We ran PET-OMAD-S (machine-learned potential) on TiWCu6 [Pmm2] and found that its frequency of the lowest Γ-point optical mode (negative values denote imaginary frequencies) is 92.67 cm^-1. When CaF2-type CoSi₂ (P = 12 GPa) is calculated with PW91, the frequency of the lowest Γ-point optical mode (negative values denote imaginary frequencies) is 359.8 cm^-1. When CO₈Si₃ [C2/m] is calculated with MACE-MPA-0 (machine-learned potential), the frequency of the lowest Γ-point optical mode (negative values denote imaginary frequencies) is -473.5 cm^-1. We ran DFT (PBEsol) on a sheet of BiClTe (uniaxial Δa/a0 = +1.6% at fixed transverse dimensions, with a the shortest lattice vector) and found that its frequency of the lowest Γ-point optical mode (negative values denote imaginary frequencies) is 93.83 cm^-1. We ran DFT (PBEsol) on N₂PV₆ [P3̄1m] and found that its frequency of the lowest Γ-point optical mode (negative values denote imaginary frequencies) is 123.5 cm^-1. When AlAs (under biaxial strain of -4.5% in the (110) plane, other dimensions fixed) is calculated with DFT (PBEsol), the frequency of the lowest Γ-point optical mode (negative values denote imaginary frequencies) is 389.0 cm^-1 and the mean electronic dielectric constant ε∞ is 9.208. Experiment gives unstrained AlAs (sphalerite, F-43m) an electronic permittivity of 8.16 (extrapolated to high frequency). We ran GFN1-xTB (tight binding) on Al₃As₂P [Imm2] and found that its frequency of the lowest Γ-point optical mode (negative values denote imaginary frequencies) is 67.63 cm^-1. When YGa2InN4 [Pmm2] is calculated with PET-OMat-S+D3(BJ) (machine-learned potential), the frequency of the lowest Γ-point optical mode (negative values denote imaginary frequencies) is -232.2 cm^-1.